DFT results

compound	theory	DH_298 (bond dissociation enthalpy) [kJ mol⁻¹]
gas-phase reaction TaMe5 → TaMe4 + Me	ωB97M(2)//PBE0-D3(BJ)	242.5
gas-phase reaction GeCl3(OMe) → GeCl2(OMe) + Cl	ωB97M(2)//PBE0-D3(BJ)	384.4